DFT results

Within a collision-limit estimate on r2SCAN-D4//PBE0-D3(BJ), the gas-phase reaction MoF5(NHtBu) → MoF5 + NHtBu (remark: not checked against measurements) is found to have a log10 of an upper bound on the high-pressure rate constant in s⁻¹ at 200 °C of -4.8, a log10 of an upper bound on the high-pressure rate constant in s⁻¹ at 300 °C of -0.3 and a log10 of an upper bound on the high-pressure rate constant in s⁻¹ at 400 °C of 2.8.
the gas-phase reaction NiCl2(py) → NiCl2 + pyridine (py: pyridine) was studied in a collision-limit estimate on PBE0-D3(BJ) (remark: not checked against measurements), where its log10 of an upper bound on the high-pressure rate constant in s⁻¹ at 200 °C equals 2.4, its log10 of an upper bound on the high-pressure rate constant in s⁻¹ at 300 °C equals 5.0 and its log10 of an upper bound on the high-pressure rate constant in s⁻¹ at 400 °C equals 6.9.
Within a collision-limit estimate on ωB97M(2)//PBE0-D3(BJ), the gas-phase reaction InCl2(acac) → InCl(acac) + Cl (acac: acetylacetonato) (remark: not checked against measurements) is found to have a log10 of an upper bound on the high-pressure rate constant in s⁻¹ at 200 °C of -25.6, a log10 of an upper bound on the high-pressure rate constant in s⁻¹ at 300 °C of -18.1 and a log10 of an upper bound on the high-pressure rate constant in s⁻¹ at 400 °C of -12.8.
the gas-phase reaction Mo(iBu)Cl5 → MoCl5 + iBu was studied in a collision-limit estimate on PBE0-D3(BJ) (remark: not checked against measurements; at the collision or kT/h limit), where its log10 of an upper bound on the high-pressure rate constant in s⁻¹ at 200 °C equals 13.0 and its log10 of an upper bound on the high-pressure rate constant in s⁻¹ at 300 °C equals 13.1.
the gas-phase reaction MoF2(OH)3 → MoF2(OH)2 + OH was studied in a collision-limit estimate on PBE0-D3(BJ) (remark: not checked against measurements), where its log10 of an upper bound on the high-pressure rate constant in s⁻¹ at 200 °C equals -17.7, its log10 of an upper bound on the high-pressure rate constant in s⁻¹ at 300 °C equals -11.4 and its log10 of an upper bound on the high-pressure rate constant in s⁻¹ at 400 °C equals -6.9.
Within a collision-limit estimate on PBE0-D3(BJ), the gas-phase reaction NbO(NEt2)3 → NbO(NEt2)2 + NEt2 (remark: not checked against measurements) is found to have a log10 of an upper bound on the high-pressure rate constant in s⁻¹ at 200 °C of -16.9, a log10 of an upper bound on the high-pressure rate constant in s⁻¹ at 300 °C of -10.4 and a log10 of an upper bound on the high-pressure rate constant in s⁻¹ at 400 °C of -5.8.
Within a collision-limit estimate on CCSD(T)//PBE0-D3(BJ), the gas-phase reaction Co(MeCp)(C2H4)2 → Co(MeCp)(C2H4) + C2H4 (remark: not checked against measurements; a large T1 diagnostic) is found to have a log10 of an upper bound on the high-pressure rate constant in s⁻¹ at 200 °C of 7.2, a log10 of an upper bound on the high-pressure rate constant in s⁻¹ at 300 °C of 9.4 and a log10 of an upper bound on the high-pressure rate constant in s⁻¹ at 400 °C of 10.9.
the gas-phase reaction NI → N + I was studied in a collision-limit estimate on CCSD(T)//PBE0-D3(BJ) (remark: not checked against measurements), where its log10 of an upper bound on the high-pressure rate constant in s⁻¹ at 200 °C equals -1.5, its log10 of an upper bound on the high-pressure rate constant in s⁻¹ at 300 °C equals 1.3 and its log10 of an upper bound on the high-pressure rate constant in s⁻¹ at 400 °C equals 3.3.
the gas-phase reaction MoI → Mo + I was studied in a collision-limit estimate on r2SCAN-D4//PBE0-D3(BJ) (remark: not checked against measurements), where its log10 of an upper bound on the high-pressure rate constant in s⁻¹ at 200 °C equals -12.8, its log10 of an upper bound on the high-pressure rate constant in s⁻¹ at 300 °C equals -8.1 and its log10 of an upper bound on the high-pressure rate constant in s⁻¹ at 400 °C equals -4.8.
the gas-phase reaction SnCl2(py) → SnCl2 + pyridine (py: pyridine) was studied in a collision-limit estimate on PBE0-D3(BJ) (remark: not checked against measurements), where its log10 of an upper bound on the high-pressure rate constant in s⁻¹ at 200 °C equals 7.4, its log10 of an upper bound on the high-pressure rate constant in s⁻¹ at 300 °C equals 9.3 and its log10 of an upper bound on the high-pressure rate constant in s⁻¹ at 400 °C equals 10.6.
Within a collision-limit estimate on PBE0-D3(BJ), the gas-phase reaction GaMe2(OAc) → GaMe2 + OAc (remark: not checked against measurements) is found to have a log10 of an upper bound on the high-pressure rate constant in s⁻¹ at 200 °C of -31.7, a log10 of an upper bound on the high-pressure rate constant in s⁻¹ at 300 °C of -22.8 and a log10 of an upper bound on the high-pressure rate constant in s⁻¹ at 400 °C of -16.5.
the gas-phase reaction PdI → Pd + I was studied in a collision-limit estimate on r2SCAN-D4//PBE0-D3(BJ) (remark: not checked against measurements), where its log10 of an upper bound on the high-pressure rate constant in s⁻¹ at 200 °C equals -11.0, its log10 of an upper bound on the high-pressure rate constant in s⁻¹ at 300 °C equals -6.7 and its log10 of an upper bound on the high-pressure rate constant in s⁻¹ at 400 °C equals -3.7.
the gas-phase reaction YCp2(OiPr) → YCp2 + OiPr was studied in a collision-limit estimate on PBE0-D3(BJ) (remark: not checked against measurements), where its log10 of an upper bound on the high-pressure rate constant in s⁻¹ at 200 °C equals -32.3, its log10 of an upper bound on the high-pressure rate constant in s⁻¹ at 300 °C equals -23.3 and its log10 of an upper bound on the high-pressure rate constant in s⁻¹ at 400 °C equals -16.9.
the gas-phase reaction BMe2(NEt2) → BMe2 + NEt2 was studied in a collision-limit estimate on r2SCAN-D4//PBE0-D3(BJ) (remark: not checked against measurements), where its log10 of an upper bound on the high-pressure rate constant in s⁻¹ at 200 °C equals -31.7, its log10 of an upper bound on the high-pressure rate constant in s⁻¹ at 300 °C equals -22.6 and its log10 of an upper bound on the high-pressure rate constant in s⁻¹ at 400 °C equals -16.2.
Within a collision-limit estimate on CCSD(T)//PBE0-D3(BJ), the gas-phase reaction [CuBr]2 → 2 CuBr (remark: not checked against measurements) is found to have a log10 of an upper bound on the high-pressure rate constant in s⁻¹ at 200 °C of -9.0, a log10 of an upper bound on the high-pressure rate constant in s⁻¹ at 300 °C of -4.5 and a log10 of an upper bound on the high-pressure rate constant in s⁻¹ at 400 °C of -1.3.
Within a collision-limit estimate on r2SCAN-D4//PBE0-D3(BJ), the gas-phase reaction SbEt → Sb + Et (remark: not checked against measurements) is found to have a log10 of an upper bound on the high-pressure rate constant in s⁻¹ at 200 °C of -3.0, a log10 of an upper bound on the high-pressure rate constant in s⁻¹ at 300 °C of 0.4 and a log10 of an upper bound on the high-pressure rate constant in s⁻¹ at 400 °C of 2.8.
the gas-phase reaction WCl6 → WCl5 + Cl was studied in a collision-limit estimate on ωB97M-V//PBE0-D3(BJ) (remark: not checked against measurements; spin-orbit coupling is treated only roughly), where its log10 of an upper bound on the high-pressure rate constant in s⁻¹ at 200 °C equals -2.2, its log10 of an upper bound on the high-pressure rate constant in s⁻¹ at 300 °C equals 1.3 and its log10 of an upper bound on the high-pressure rate constant in s⁻¹ at 400 °C equals 3.7.
the gas-phase reaction ZrCpI3 → ZrCpI2 + I was studied in a collision-limit estimate on r2SCAN-D4//PBE0-D3(BJ) (remark: not checked against measurements), where its log10 of an upper bound on the high-pressure rate constant in s⁻¹ at 200 °C equals -17.4, its log10 of an upper bound on the high-pressure rate constant in s⁻¹ at 300 °C equals -11.5 and its log10 of an upper bound on the high-pressure rate constant in s⁻¹ at 400 °C equals -7.3.
the gas-phase reaction Ru(EtCp)2 → Ru(EtCp) + EtCp was studied in a collision-limit estimate on ωB97M-V//PBE0-D3(BJ) (remark: not checked against measurements; unsure, as CCSD(T) disagrees), where its log10 of an upper bound on the high-pressure rate constant in s⁻¹ at 200 °C equals -41.4, its log10 of an upper bound on the high-pressure rate constant in s⁻¹ at 300 °C equals -30.3 and its log10 of an upper bound on the high-pressure rate constant in s⁻¹ at 400 °C equals -22.5.
the gas-phase reaction BMe2(Me-amd) → BMe2 + Me-amd (Me-amd: N,N'-dimethylacetamidinato) was studied in a collision-limit estimate on CCSD(T)//PBE0-D3(BJ) (remark: not checked against measurements; the program warned about an electronic state), where its log10 of an upper bound on the high-pressure rate constant in s⁻¹ at 200 °C equals -36.9, its log10 of an upper bound on the high-pressure rate constant in s⁻¹ at 300 °C equals -26.9 and its log10 of an upper bound on the high-pressure rate constant in s⁻¹ at 400 °C equals -19.9.
the gas-phase reaction GeCp2 → GeCp + Cp was studied in a collision-limit estimate on r2SCAN-D4//PBE0-D3(BJ) (remark: not checked against measurements), where its log10 of an upper bound on the high-pressure rate constant in s⁻¹ at 200 °C equals -8.8, its log10 of an upper bound on the high-pressure rate constant in s⁻¹ at 300 °C equals -3.9 and its log10 of an upper bound on the high-pressure rate constant in s⁻¹ at 400 °C equals -0.4.
the gas-phase reaction SnCpCl3 → SnCl3 + Cp was studied in a collision-limit estimate on ωB97M(2)//PBE0-D3(BJ) (remark: not checked against measurements), where its log10 of an upper bound on the high-pressure rate constant in s⁻¹ at 200 °C equals -5.6, its log10 of an upper bound on the high-pressure rate constant in s⁻¹ at 300 °C equals -1.2 and its log10 of an upper bound on the high-pressure rate constant in s⁻¹ at 400 °C equals 1.9.
the gas-phase reaction [InMe2(OH)]2 → 2 InMe2(OH) was studied in a collision-limit estimate on ωB97M(2)//PBE0-D3(BJ) (remark: not checked against measurements), where its log10 of an upper bound on the high-pressure rate constant in s⁻¹ at 200 °C equals -2.3, its log10 of an upper bound on the high-pressure rate constant in s⁻¹ at 300 °C equals 1.6 and its log10 of an upper bound on the high-pressure rate constant in s⁻¹ at 400 °C equals 4.4.
the gas-phase reaction Al(OMe)3 → Al(OMe)2 + OMe was studied in a collision-limit estimate on PBE0-D3(BJ) (remark: not checked against measurements), where its log10 of an upper bound on the high-pressure rate constant in s⁻¹ at 200 °C equals -29.7, its log10 of an upper bound on the high-pressure rate constant in s⁻¹ at 300 °C equals -21.1 and its log10 of an upper bound on the high-pressure rate constant in s⁻¹ at 400 °C equals -15.1.
the gas-phase reaction VO(OiPr)3 → V(OiPr)3 + O was studied in a collision-limit estimate on PBE0-D3(BJ) (remark: not checked against measurements; the functionals disagree widely), where its log10 of an upper bound on the high-pressure rate constant in s⁻¹ at 200 °C equals -43.6, its log10 of an upper bound on the high-pressure rate constant in s⁻¹ at 300 °C equals -32.5 and its log10 of an upper bound on the high-pressure rate constant in s⁻¹ at 400 °C equals -24.8.
the gas-phase reaction [ZnHBr]2 → 2 ZnHBr was studied in a collision-limit estimate on PBE0-D3(BJ) (remark: not checked against measurements), where its log10 of an upper bound on the high-pressure rate constant in s⁻¹ at 200 °C equals 8.4, its log10 of an upper bound on the high-pressure rate constant in s⁻¹ at 300 °C equals 9.8 and its log10 of an upper bound on the high-pressure rate constant in s⁻¹ at 400 °C equals 10.8.
the gas-phase reaction SBr2 → SBr + Br was studied in a collision-limit estimate on PBE0-D3(BJ) (remark: not checked against measurements), where its log10 of an upper bound on the high-pressure rate constant in s⁻¹ at 200 °C equals -6.8, its log10 of an upper bound on the high-pressure rate constant in s⁻¹ at 300 °C equals -2.9 and its log10 of an upper bound on the high-pressure rate constant in s⁻¹ at 400 °C equals -0.1.
the gas-phase reaction LaMeCl2 → LaCl2 + Me was studied in a collision-limit estimate on CCSD(T)//PBE0-D3(BJ) (remark: not checked against measurements), where its log10 of an upper bound on the high-pressure rate constant in s⁻¹ at 200 °C equals -12.9, its log10 of an upper bound on the high-pressure rate constant in s⁻¹ at 300 °C equals -7.7 and its log10 of an upper bound on the high-pressure rate constant in s⁻¹ at 400 °C equals -4.0.
the gas-phase reaction TaEt → Ta + Et was studied in a collision-limit estimate on ωB97M-V//PBE0-D3(BJ) (remark: not checked against measurements; spin-orbit coupling is treated only roughly), where its log10 of an upper bound on the high-pressure rate constant in s⁻¹ at 200 °C equals -4.7, its log10 of an upper bound on the high-pressure rate constant in s⁻¹ at 300 °C equals -1.1 and its log10 of an upper bound on the high-pressure rate constant in s⁻¹ at 400 °C equals 1.4.
the gas-phase reaction AuMe(CNMe) → AuMe + CNMe (CNMe: methyl isocyanide) was studied in a collision-limit estimate on CCSD(T)//PBE0-D3(BJ) (remark: not checked against measurements), where its log10 of an upper bound on the high-pressure rate constant in s⁻¹ at 200 °C equals -0.7, its log10 of an upper bound on the high-pressure rate constant in s⁻¹ at 300 °C equals 2.4 and its log10 of an upper bound on the high-pressure rate constant in s⁻¹ at 400 °C equals 4.7.
Within a collision-limit estimate on PBE0-D3(BJ), the gas-phase reaction Mo(O)Et4 → Mo(O)Et3 + Et (remark: not checked against measurements) is found to have a log10 of an upper bound on the high-pressure rate constant in s⁻¹ at 200 °C of 7.7, a log10 of an upper bound on the high-pressure rate constant in s⁻¹ at 300 °C of 10.0 and a log10 of an upper bound on the high-pressure rate constant in s⁻¹ at 400 °C of 11.7.
Within a collision-limit estimate on PBE0-D3(BJ), the gas-phase reaction ReBr(CO)5 → ReBr(CO)4 + CO (remark: not checked against measurements) is found to have a log10 of an upper bound on the high-pressure rate constant in s⁻¹ at 200 °C of 3.5, a log10 of an upper bound on the high-pressure rate constant in s⁻¹ at 300 °C of 6.1 and a log10 of an upper bound on the high-pressure rate constant in s⁻¹ at 400 °C of 7.9.